Crystal	Space group	Case	Theory	Remark	Result	experiment
zinc-blende BP	-	+1% uniaxial strain along [111]	PET-OMAD-S (machine-learned potential)	-	lattice thermal conductivity (κ_xx + κ_yy + κ_zz)/3 at room temperature 439.3 W/mK; phonon thermal conductivity perpendicular to the c-axis at room temperature 439.3 W/mK; c-axis κ_lat at room temperature 439.4 W/mK; κ_l,avg (300 K, no isotope scattering) 486.3 W/mK	unstrained BP (zincblende, F-43m): thermal conductivity = 4.6 W/(cm K)
tetragonal TaHfCN	P4/mmm	-	DFT-PBEsol	-	single-crystal elastic constant C13 120.9 GPa; single-crystal elastic constant C33 665.8 GPa; single-crystal elastic constant C44 152.8 GPa; Poisson's ratio (Voigt–Reuss–Hill average) 0.236; v_L (polycrystal) 6.381 km/s; aggregate shear-wave velocity V_S 3.750 km/s	-
trigonal AlGaInN3	P3m1	-	DFT (LDA)	-	theoretical smallest valence-to-conduction band gap at the same k-point 0.862 eV	-
orthorhombic AlGa2NP2	Imm2	-	RPBE	doubtful: it includes the strain energy of another functional's geometry	ΔH_f -0.3 eV atom⁻¹	-